Simulation summary

## Ga in place of one Ti atom 1.1 Å below the Si/Ti-terminated Ti5Si3(0001) surface
rev-vdW-DF2 results
height of Ga relative to the top atomic plane of the clean surface: -0.72 Å
deviation of the gallium atom from the regular lattice position: 0.41 Å
d<sub>min</sub>(Ga–Si): 2.48 Å
d<sub>min</sub>(Ga–Ti): 2.91 Å
Bader effective charge of Ga: 0.01 e
largest shift in a host atom's position: 0.11 Å

## reaction Mo((CH3)3CN)2Cl2* → Mo((CH3)3CN)2Cl* + Cl* on Mo(110) precovered with 2.3 (CH3)3CN per nm², slab area 1.75 × 10⁻¹⁴ cm² per cell
r2SCAN+rVV10//rev-vdW-DF2 results
remark: the same calculation in rev-vdW-DF2 missed its lab check on clean surfaces' barriers; the saddle has no imaginary mode on a rigid slab
transition-state level on the energy profile, with the gas-phase reactant as zero: -3.91 eV